{"formula": "N₂H₄* → NH₂NH* + H* on Ru(101̄5) with 0.6 p-cymene molecules per nm² preadsorbed", "case": "1.69 nm² cell, cymene: p-cymene", "xc": "harmonic transition-state theory on rev-vdW-DF2", "remark": "this method missed its lab check on clean surfaces' barriers; the search may have missed a lower arrangement of the layer", "log10 of the forward rate coefficient in s⁻¹ at 200 °C": 8.7, "log10 of the forward rate coefficient in s⁻¹ at 300 °C": 9.5, "log10 of the forward rate coefficient in s⁻¹ at 400 °C": 10.1, "log10 of the reverse rate coefficient in s⁻¹ per surface site at 300 °C, for unit coverages of the reacting species": 5.0}
{"formula": "the reaction Co(tmeda)Cl2* → Co(tmeda)Cl* + Cl* on Co/Si-terminated CoSi(100) precovered with 2.6 N(CH3)2 per nm²", "case": "1.56 nm² cell, tmeda: tetramethylethylenediamine", "xc": "harmonic transition-state theory on RPBE//rev-vdW-DF2", "remark": "an adsorbed state may be short-lived; no saddle was found on the path; may be too fast, as any rise to the separated fragments isn't counted; the reactant is unbound in this method, so this means little", "log10 of the forward rate coefficient in s⁻¹ at 200 °C": 13.0, "log10 of the forward rate coefficient in s⁻¹ at 300 °C": 13.1, "log10 of the forward rate coefficient in s⁻¹ at 400 °C": 13.1}